Computed values

With rev-vdW-DF2, we obtain for crystalline Mo₂O₂Cl₈ (molecular crystal, SG P-1, 1 f.u./primitive cell) a d_avg(Mo–O) of 1.671 Å, a d_avg(Mo–Cl) of 2.445 Å, a shortest intermolecular Cl···Cl distance of 3.51 Å, a shortest intermolecular Cl···O distance of 3.31 Å, a shortest intermolecular O···O distance of 3.34 Å and a shortest intermolecular Mo···O distance of 3.82 Å.